First-principles data

LaFeIrAsP [C222] | DFT-r2SCAN | DOS within ~0.2 eV of E$_{F}$ 0.478 states/eV per atom
Ti$_{2}$SSe$_{3}$, 2D sheet | DFT (LDA) | DOS within ~0.2 eV of E$_{F}$ 0.279 states/eV per atom
CaMnAs2 [I4/mmm], at 1.5 GPa | GAM | DOS within ~0.2 eV of E$_{F}$ 0.188 states/eV per atom | maximum local spin moment 3.491 μ_B
Hg$_{2}$Cd$_{2}$STe$_{3}$ [Pmmm, #47] | GAM | DOS within ~0.2 eV of E$_{F}$ 0.409 states/eV per atom
W$_{2}$Co$_{3}$PtNi$_{2}$ [Pmm2, #25] | DFT-r2SCAN | DOS within ~0.2 eV of E$_{F}$ 0.729 states/eV per atom
ZrTi$_{4}$Co [P4/mmm, #123] | TM | DOS within ~0.2 eV of E$_{F}$ 0.993 states/eV per atom | DOS spin polarization near E$_{F}$ -0.88 % | maximum local spin moment 0.835 μ_B
CaLaFe$_{4}$Ge$_{4}$ [P4/mmm, #123], at the lattice parameters of CaLaRu$_{4}$Ge$_{4}$ | DFT-PBEsol | DOS within ~0.2 eV of E$_{F}$ 0.714 states/eV per atom
UCuAs$_{2}$ [P4/nmm, #129] | DFT (LDA) | DOS within ~0.2 eV of E$_{F}$ 1.795 states/eV per atom | DOS spin polarization near E$_{F}$ 80.53 % | maximum local spin moment 1.789 μ_B
VPb$_{2}$ [P6$_{2}$22, #180] | HSE12 (remark: not the ground state) | DOS within ~0.2 eV of E$_{F}$ 0.441 states/eV per atom | DOS spin polarization near E$_{F}$ 23.61 % | maximum local spin moment 3.339 μ_B
La4GeAsSe2 [P2/m] | DFT-r2SCAN | DOS within ~0.2 eV of E$_{F}$ 0.277 states/eV per atom
V2S3 [R-3c] | SCAN (remark: doubtful: the average over energy may be far from the value at the Fermi level itself, and can even change the other way) | DOS within ~0.2 eV of E$_{F}$ 0.592 states/eV per atom
AlMo$_{3}$ [Fm$\bar{3}$m, #225] | DFT-HSE06 | DOS within ~0.2 eV of E$_{F}$ 0.606 states/eV per atom | average Fermi velocity 5.887 10⁵ m/s
Pd$_{4}$NiCuSn$_{2}$ [Pmmm, #47], [010]–[001] shear strain: +4.5% | MS-PBEl | DOS within ~0.2 eV of E$_{F}$ 0.393 states/eV per atom
ScPtAg2 [P4/mmm] | MN12-SX | DOS within ~0.2 eV of E$_{F}$ 0.450 states/eV per atom | average Fermi velocity 6.541 10⁵ m/s
Y$_{2}$NiZn$_{3}$ [Pmm2, #25] | rMS-RPBEl | DOS within ~0.2 eV of E$_{F}$ 0.772 states/eV per atom
Pd$_{5}$Ag [C2/m, #12], (001)-plane biaxial strain: -2% | r2SCAN+D3(BJ)-ATM | DOS within ~0.2 eV of E$_{F}$ 1.527 states/eV per atom | energy relative to the unstrained structure 11.75 meV/atom | half-trace of the in-plane stress tensor (compression negative) -6.686 GPa
Sr$_{2}$Pt$_{3}$AuSn$_{4}$ [P$\bar{4}$m2, #115] | DFT-r2SCAN (remark: doubtful) | DOS within ~0.2 eV of E$_{F}$ 0.385 states/eV per atom
MgSnSTe [P4/mmm, #123], under 2 GPa | DFT-PBEsol | DOS within ~0.2 eV of E$_{F}$ 0.055 states/eV per atom
Sc$_{4}$ZnCdGa$_{2}$ [P4/mmm, #123] | DFT-r2SCAN | DOS within ~0.2 eV of E$_{F}$ 0.640 states/eV per atom
Pb$_{3}$YTe$_{4}$ [Cmmm, #65] | DFT (LDA) | DOS within ~0.2 eV of E$_{F}$ 0.650 states/eV per atom
UGeSe [I4/mmm, #139], uniaxially strained by +1% along [001] | mBEEF | DOS within ~0.2 eV of E$_{F}$ 1.596 states/eV per atom | DOS spin polarization near E$_{F}$ 87.13 % | maximum local spin moment 2.145 μ_B; vs measured: unstrained UGeSe (UGeTe type, I4/mmm): ordered moment = 0.3 μB (for U)
BaMgCu [P4/nmm, #129], (001)-plane biaxial strain: +2% | DFT (LDA) | DOS within ~0.2 eV of E$_{F}$ 0.756 states/eV per atom
Mg$_{4}$RhCu$_{2}$Ag [R$\bar{3}$m, #166] | SCAN+rVV10 | DOS within ~0.2 eV of E$_{F}$ 0.355 states/eV per atom
PtSn4-type IrSn$_{4}$, (010)-plane biaxial strain: -3.6% | DFT-HSE06 (remark: doubtful) | DOS within ~0.2 eV of E$_{F}$ 0.242 states/eV per atom